Simulation summary

clean h-La<sub>2</sub>O<sub>3</sub>(0001), reaction La* + TiCl4(g) → [1 Ti in La's place, with 1 Cl adsorbed]* + LaCl3(g) at a top La atom (originally bonded to 6 O), in-plane supercell area: 1.20 nm2; RPBE//r²SCAN+rVV10 (remark: not checked against measurements); reaction energy of the conversion -0.65 eV
methylated amorphous SiO2 (a model of SiOCH), with 2.8 Si-CH3 and 1.4 OH per nm², full inhibitor layer of butylamine (bound by BuNH2 + OH* → C4H10N* + H2O), 1.45 nm² cell, 0.7 molecules per nm²; r²SCAN+rVV10 (remark: another form might fill its gaps; one patch of a glass that a learned potential made; the slab may have a lower form; this layer may not form); slab highest occupied molecular orbital (HOMO) energy, E − E<sub>vac</sub> -5.89 eV; lowest unoccupied level of the slab relative to vacuum -1.20 eV
the reaction Ru(tmm)* + O* → Ru* + CH2C(CH2)CH2O* on Ru(10-15), tmm: trimethylenemethane; harmonic transition-state theory on optB88-vdW//rev-vdW-DF2 (remark: the same calculation in rev-vdW-DF2 missed its lab check on barriers; only an estimate, as no saddle converged); log10 of the forward rate constant in s⁻¹ at 200 °C, per site at unit coverages -11.1; log10 of the forward rate constant in s⁻¹ at 300 °C, per site at unit coverages -7.0; log10 of the forward rate constant in s⁻¹ at 400 °C, per site at unit coverages -4.1; lg(k<sub>rev</sub>/s⁻¹) at 300 °C, site-normalised, unit coverages 4.0
Ga vacancy with added H near the interface of amorphous SiO2 on amorphous InGaZnO4 (model 2), z = 2.4 Å into amorphous InGaZnO<sub>4</sub>, with z = 0 at interface 1; HSE06 hybrid DFT (remark: one site in one model; the defect moves or rebonds away from this site; includes a wider rearrangement of the stack; not checked against measurements); binding energy (positive if bound) relative to interstitial H 5.0 Å into the amorphous InGaZnO<sub>4</sub>, Fermi level at the CBM of amorphous InGaZnO<sub>4</sub> 1.02 eV
bare (100) face of TiN, reaction [C4H9O3P]H* + Mo(NtBu)2(NMe2)2 → [C4H9O3P]Mo(NtBu)2(NMe2)* + HNMe2 (Mo(NtBu)2(NMe2)2 = bis(tert-butylimido)bis(dimethylamido)molybdenum) at a full inhibitor layer of butylphosphonic acid (bound by BuPO3H2 → PC4H10O3* + ½ H2; 5.6 per nm²), lateral cell area 1.78 nm², under 10 Pa of gas; transition-state theory on rev-vdW-DF2//r²SCAN+rVV10 (remark: not checked against measurements; from a constrained structure, not a true saddle; its electronic state is in doubt; the final products' energy is unknown; with estimated vibrations); log10(net TOF / s⁻¹) at 150 °C, without competing reactions -114.8; log10(net TOF / s⁻¹) at 250 °C, without competing reactions -94.3; log10(net TOF / s⁻¹) at 350 °C, without competing reactions -80.3
perovskite TbScO3, stress-free, space group Pnma, pseudocubic axes a ≤ b ≤ c; DFT (PBEsol) (remark: not checked against measurements); average M–X–M angle between connected octahedra 140.3 °; maximum deviation of the cell angles from 90° 3.0 °
gas-phase dissociative electron attachment e⁻ + ZnEt(OMe) → ZnEt + OCH3⁻; B2GP-PLYP-D3(BJ)//ωB97X-D3(BJ) (remark: not checked against measurements); reaction threshold energy from thermochemistry at 0 K 2.16 eV
Rh(hfac)(CO)2 adsorbed on Rh(111), hfac: hexafluoroacetylacetonate; r²SCAN+rVV10//rev-vdW-DF2 (remark: the same calculation in rev-vdW-DF2 missed its lab check; the slab's lower magnetic state isn't used); adsorption energy E<sub>ads</sub> (negative = bound) -4.25 eV; formation energy relative to Rh(s), CH<sub>4</sub>(g), H<sub>2</sub>O(g), HF(g) and H<sub>2</sub>(g) 11.16 eV
LaLuO<sub>3</sub> crystallized in a perovskite lattice, (001) epilayer, biaxial strain +3%, SG P21/m, pseudocubic a ≤ b, single domain, T = 0 K, const. strain; r²SCAN+rVV10 with PBEsol's Born charges and ε∞ (remark: not checked against measurements); avg. static dielectric constant κ 35.5; out-of-plane ε(0) 25.2; total (electronic + ionic) dielectric constant along a 38.6; static permittivity in the b direction 42.9; static relative permittivity along the c axis 25.1
the gas-phase reaction MoOCl4 + Si(OH)2(OSiH3)2 → Mo(OSi(OH)(OSiH3)2)(OH)Cl4, second reactant: a molecular model of a geminal silanol; surface modeled: silica; transition-state theory with Eckart tunneling on r²SCAN-D4//ωB97X-D3(BJ) (ωB97X-V for some structures) (remark: not checked against measurements); log₁₀ of the second-order rate constant (cm³ molecule⁻¹ s⁻¹) in the infinite-pressure limit at 100 °C -25.7; log₁₀ of the second-order rate constant (cm³ molecule⁻¹ s⁻¹) in the infinite-pressure limit at 200 °C -23.8; log₁₀ of the second-order rate constant (cm³ molecule⁻¹ s⁻¹) in the infinite-pressure limit at 300 °C -22.5; log₁₀ of the second-order rate constant (cm³ molecule⁻¹ s⁻¹) in the infinite-pressure limit at 400 °C -21.6
amorphous mixed oxide of indium, gallium and zinc in the atomic proportions 2:1:1, In atom (with a share of the trapped electrons; neighbours O at 2.14, 2.16, 2.28 and 2.60 Å; nearest metal In at 2.84 Å; 4.36 Å from the defect) at interstitial H (charge -1; as a hydroxyl; nearest metals Ga at 2.4 Å, In at 2.5 Å, In at 2.6 Å, Zn at 2.7 Å and In at 3.0 Å); HSE06 on r²SCAN geometries (remark: such values missed their lab check, which had only other elements; a learned potential made the glass; it may ionize in a larger cell; metals trap two of the electrons, and in HSE06 such forms are almost never as stable as charge +1); ¹¹⁵In quadrupole coupling C_Q (eQV_zz/h) -387 MHz; EFG tensor asymmetry 0.54
wet-etch step in which HF in water breaks the Si-Ge bond of the SiGe cluster model Si(GeH<sub>3</sub>)F<sub>2</sub>-GeH<sub>3</sub>, associative pathway, 3 additional explicit waters, etchant concentration 1 mol/L; PBE0-D3(BJ)/SMD//B3LYP-D4 (remark: this method missed its lab check; the change with temperature is unreliable; ωB97M-V's barriers for Ge and SiGe are far above those from measured etch rates); decadic logarithm of the Eyring–Polanyi rate per bond in s⁻¹ at 80 °C with etchant at 1 mol dm⁻³ 1.7
interstitial O solute at the [001] Σ5 (310) symmetric tilt grain boundary in C1 CoSi<sub>2</sub>, solute coverage of one atom per 0.89 nm²; DFT (PBEsol) (remark: not checked against measurements; the fracture surfaces are metastable); Rice-Wang change in work of separation per solute atom, solute left in its as-cleaved position (negative if embrittling) -0.77 eV
SiCl<sub>2</sub> on OH/H-terminated Si(100)-(2×1), one of each per dimer, with the OH groups all on one side of the dimer row, undissociated, 0.85 molecules/nm²; RPBE-D3//r²SCAN+rVV10 (remark: not checked against measurements; at best metastable, as a reacted form is lower in r2SCAN+rVV10); adsorption energy (negative if bound) -0.92 eV
indium arsenide InAs in F-43m, nitrogen on an arsenic site at an antiphase domain boundary lying on (110), translated along the interface relative to the ideal geometry, total charge 0; r2SCAN meta-GGA; Bader charge of N at the site nearest the fault plane -1.36 e; nearest-neighbour distance of N at the site closest to the fault plane 1.978 angstrom; net atomic charge of N from Bader analysis, far from the fault -1.44 e; shortest bond length of N in the bulk-like region away from the fault 2.247 angstrom; V<sub>rel</sub> (far from the fault) -33.3 Å3
gas-phase dissociative ionization e⁻ + GeMeF3 → GeMeF2⁺ + F + 2 e⁻; PBE0-D3(BJ)//ωB97X-D3(BJ) (remark: not checked against measurements); reaction threshold energy from thermochemistry at 0 K 13.63 eV
hafnium zirconium oxide HfZrO<sub>4</sub> in Pc, As interstitial (As<sub>i</sub>), chemically ordered alloy, most stable configuration on the diffusion path; HSE06 hybrid DFT (remark: a rival form or path lies close; not checked against measurements); minimum eigenvalue of the elastic dipole tensor P(q = -1), electron chemical potential at the VBM (positive for a defect that expands the host) 21.2 eV; intermediate principal double-force moment of the defect (elastic dipole, positive = expansive), charge -1, Fermi level at the top of the valence band 33.8 eV; largest eigenvalue of the defect force-dipole tensor at charge -1, with the Fermi level at the valence band edge (positive when the defect expands the lattice) 38.3 eV
adsorbate-free Mo(110), C atom (bonded to 3 H and Si; one of 3 alike) of intact adsorbed SiMe3(OEt), adsorption density 0.89 nm⁻²; r²SCAN on r²SCAN+rVV10 geometries; Bader atomic charge q(C) in the electronic ground state -0.76 e; highest minus lowest initial-state C 1s core-level shift (CLS) among like atoms 0.38 eV
antipolar Pbca ZrO<sub>2</sub> co-doped with 6.25% La and 3.12% Ge on the cation sublattice and charge-compensated by 1.56% vacancies on the O sublattice, no applied stress, one SQS realization with cell contents Zr<sub>29</sub>La<sub>2</sub>GeO<sub>63</sub>; r2SCAN meta-GGA (remark: not checked against measurements); ΔE relative to the polar Pca2_1 phase -2.9 meV per formula unit
CHNH* → HCN* + H* on the Si-terminated tetragonal MoSi<sub>2</sub>(112) surface; harmonic transition-state theory on optB88-vdW//rev-vdW-DF2 (remark: the same calculation in rev-vdW-DF2 missed its lab check on barriers); log₁₀ of the forward rate constant k<sub>f</sub> (s⁻¹) at 200 °C 4.2; log₁₀ of the forward rate constant k<sub>f</sub> (s⁻¹) at 300 °C 5.8; log₁₀ of the forward rate constant k<sub>f</sub> (s⁻¹) at 400 °C 6.9
gas-phase reaction SiCl3(NEtMe) → SiCl3(NHMe) + C2H4; transition-state theory on r²SCAN-D4//PBE0-D3(BJ) (remark: not checked against measurements); common logarithm of the unimolecular rate coefficient in the high-pressure limit (s⁻¹), 200 °C -17.7; common logarithm of the unimolecular rate coefficient in the high-pressure limit (s⁻¹), 300 °C -12.2; common logarithm of the unimolecular rate coefficient in the high-pressure limit (s⁻¹), 400 °C -8.3
OSG (SiCOH) with two methyl groups per three Si atoms (modeled as Si<sub>27</sub>C<sub>18</sub>O<sub>45</sub>H<sub>54</sub>), reaction Si-CH3 + H2S → Si-SH + CH4 of one molecule with one Si-CH3 bond, for one 1.84 Å Si–C bond selected for low product energy, attacked Si coordinated by 3 O and 1 C, leaving C by 3 H and 1 Si, at 110°, 111° and 111° to the breaking bond; transition-state theory on r²SCAN+rVV10 (remark: not checked against measurements; the glass is a bond-switching model; no tunnelling or back reaction); base-10 logarithm of the ZPE-inclusive rate prefactor in s⁻¹ at 25 °C 11.3; log10 of the rate constant in s⁻¹ from the pre-reaction complex at 400 °C -10.4; log10 of the reaction rate per bond in s⁻¹ at 400 °C, in equilibrium with the gas at 1 bar -14.1; base-10 logarithm of the ZPE-inclusive rate prefactor in s⁻¹ at 400 °C 10.9; log10 of the rate constant in s⁻¹ from the pre-reaction complex at 900 °C -1.5; log10 of the reaction rate per bond in s⁻¹ at 900 °C, in equilibrium with the gas at 1 bar -5.8
the gas-phase reaction Co(acac)2 + HF → CoF(acac) + Hacac, acac: acetylacetonato; transition-state theory on ωB97M(2)//PBE0-D3(BJ) (remark: not checked against measurements; the saddle lies below the separated products; the barrier from the reactants' complex may be much higher); log10 k<sub>eff</sub> (s⁻¹) per molecule at 100 Pa co-reactant pressure and 200 °C 0.5; log10 k<sub>eff</sub> (s⁻¹) per molecule at 100 Pa co-reactant pressure and 300 °C 2.1; log10 k<sub>eff</sub> (s⁻¹) per molecule at 100 Pa co-reactant pressure and 400 °C 2.2
interstitial C at the metastable form of the coincidence interface of tetragonal MoSi2(110) with O-terminated α-quartz SiO2(0001), one solute atom per 1.59 nm², matched at 9:7 surface cells, rotated by 19°, SiO2 strained by 4.4% and 4%; DFT (PBEsol) (remark: not checked against measurements; an idealized interface, with no sites tried inside the SiO2; the partner has distorted; the clean interface may be only metastable); ΔE<sub>seg</sub> for the preferred segregation site, vs an interstitial site in bulk MoSi<sub>2</sub> (<0 = bound) -4.15 eV